First-principles data

According to r²SCAN+rVV10, Zn2SiTe4 (space group I-4) has an average volume per atom of 29.1 Å^3/atom. According to DFT-r2SCAN, a (201)-oriented TaNi4P2 surface (space group P42/mnm) (spin polarisation off) has a surface energy σ of 2.00 J/m2. According to DFT-r2SCAN, La5Ge3 (space group P63/mcm) (remark: the magnetic order is undecided) has a maximum magnetic moment on an individual atom of 0.15 Bohr magnetons, a saturation magnetisation μ_0M_s of 0.07 T and a magnitude of the spin polarisation P at the Fermi energy of 27 %. At the DFT-r2SCAN level, InSbO4 (space group P2/c) (spin polarisation off) shows an E_form of -1.71 eV/atom. According to DFT-r2SCAN, CaF2 (space group Pnma) has an elastic shear modulus of 36 GPa and a Young's modulus of 95 GPa. As measured, CaF2 (Fm-3m) has a Young's modulus of 98.6 GPa. As measured, CaF2 (fluorite, Fm-3m) has a shear modulus of 44.4 GPa. At the G0W0 from r²SCAN (with r²SCAN's spin-orbit coupling added) level, chalcopyrite ZnSnP2 (space group I-42d) shows a calculated direct QP gap (G₀W₀+SOC) of 1.64 eV and a calculated ΔEg (direct minus fundamental, SOC-corrected G0W0) of 0.00 eV. At the DFT-r2SCAN level, Mg2CdTeSe2 (space group Cmc21) shows a bulk modulus K of 46 GPa. At the DFT-r2SCAN level, a (-211)-oriented TiTa2O6 surface (space group P-1) (remark: perhaps lowered by a distortion) shows a surface energy σ of 1.45 J/m2. At the r²SCAN, with independent particles level, Tc2N (space group P63/mmc) shows a 365 nm k value of the film of 3.79 and an optical constant n of the film at a wavelength of 365 nm of 3.60. According to derived from AMSET without the carriers' screening of phonons (r²SCAN's bands fitted to HSE06's, with spin-orbit coupling), and from the phonons' Boltzmann equation (r²SCAN), La3BiO7 (space group Cmcm) has an n-type zT_max at 900 K with κ_lat extrapolated from 300 K of 0.11. At the DFT-r2SCAN level, NaCl-type ZrAs shows a r2SCAN electron-phonon resistivity at 300 K in the lowest-resistivity direction, including any SOC correction of 40.35 uOhm cm and a density × phonon-limited electrical resistivity at 300 K of 273.9 μΩ cm g/cm³. According to r²SCAN+rVV10, Li2PbGeS4 (space group I-42m) has a ρ of 4.25 g/cc, a signed distance to the hull of all other phases (positive above) of -21 meV atom⁻¹ and an atomisation energy per atom of 3.79 eV/atom. In the lab, it shows a density of 4.244 g/cm³ (tetragonal, 173 K, calculated from X-ray cell). According to DFT-r2SCAN, ZrTaC2 (space group R-3m) has a plasma frequency anisotropy ωp,mid/ωp,max along the principal axes of 0.93, a solar absorptance of a flat surface of 45 %, a light transmittance τv of a layer of thickness 10 nm under daylight illumination of 57 %, a plasmonic figure of merit −ε′/ε″ at 633 nm of 0.00, a R(633 nm) of 27 % and a polarization-dependent reflectance difference (633 nm) of 1 points. At the TASK level, CuHg2GaS4 (space group I-4) shows a calculated energy band gap of 0.65 eV. According to DFT-r2SCAN, BaMg3Hg2 (space group C2/m) has a bulk modulus K of 36 GPa. At the DFT-HSE06 level, monoclinic Li2SO4 shows a low-frequency dielectric constant of 4.5.